Computed values

1. diffusion of the Si vacancy along the (103)[010] symmetric tilt grain boundary in C11b WSi2: r2SCAN meta-GGA (remark: not checked against measurements) segregation energy from the same defect in bulk WSi2 (negative if bound) -1.71 eV
2. wurtzite-structure (B4) CoO(0001) with 5.7 bridging OH per nm², standing in for the native oxide of cobalt, reaction O-H* + HfCl4 → O-HfCl3* + HCl at a full inhibitor layer of acetic acid (bound by AcOH + OH* → C2H3O2* + H2O; 5.7 per nm²), less one molecule per cell,, cell footprint 1.40 nm²: HSE06-D3(BJ)//r²SCAN+rVV10 (remark: not checked against measurements; from a constrained structure, not a true saddle; the products lie above the transition state) transition-state energy (relative to the separated reactants) -1.31 eV, shift of the transition-state energy by the inhibitor (inhibited less uninhibited surface, each at its best site) 1.40 eV
3. vapor-phase exchange reaction of Si(CH3)3(N(CH3)2) with Zn(C2H5)2 producing Si(CH2CH3)(CH3)2(N(CH3)2) and Zn(C2H5)(CH3): PW6B95-D3(BJ)//ωB97X-D3(BJ) (remark: not checked against measurements) reaction enthalpy at 298 K -10.8 kJ/mol
4. beta-Si3N4, vacancy–germanium complex (V_N–Ge_Si), N site surrounded by 3 Si atoms averaging 1.74 Å away, m_tot(q = -1) = 0 μB, m_tot(q = -2) = 1 μB, q = -1 not in its ground-state configuration: r2SCAN meta-GGA (remark: such values missed their lab check) relaxation energy (charge -1, from the geometry of charge -2) 1.00 eV, Huang Rhys factor (charge -1, from the geometry of charge -2) 21, effective phonon energy (charge -1, along the -1/-2 configuration coordinate) 42 meV, relaxation energy (charge -2, from the geometry of charge -1) 0.92 eV, Huang Rhys factor (charge -2, from the geometry of charge -1) 20, effective phonon energy (charge -2, along the -1/-2 configuration coordinate) 38 meV